TiSn3S8 (space group P3m1), -1% uniaxial strain along [1-100] by r²SCAN+D3(BJ) → mean transverse normal strain 0.214 %
tetragonal NpSbSe (space group P4/nmm) by PBEsol → electronic density of states near the Fermi level (within about 0.2 eV) 2.277 states/eV per atom, spin polarization near E_F 88.37 %, Voigt–Reuss–Hill shear modulus 48.41 GPa, E_Hill 120.6 GPa, elastic tensor component C11 141.8 GPa, elastic tensor component C12 89.31 GPa
monoclinic Cu2ZnY2S5 (space group Cm) by r²SCAN → hole effective mass m_h* harmonically averaged over directions 1.167 m0
orthorhombic Pt3Ni3Cd2 (space group Pmmm), spins ferromagnetic by HSE06 → calculated E_g 0.0 eV
rhombohedral Pb2Zn3S5 (space group R3m) by PBEsol → mean atomic volume 24 Å³ per atom
monoclinic Ti7Fe4Co2 (space group C2/m) by r²SCAN (remark: doubtful) → net spin moment 0.5 μB per atom
tetragonal Ca2Rh (space group I4/mmm) by OFR2 (remark: doubtful: it includes the strain energy of another functional's geometry) → formation energy -0.2 eV/atom
A7 P (space group R-3m), -3% biaxial strain in the (0001) plane, other dimensions held by HSE06+D3(BJ) → calculated E_g 0.0 eV; vs lab value: unstrained P (black phosphorus, Cmce): band gap 0.31 eV (single crystal, direct, bulk)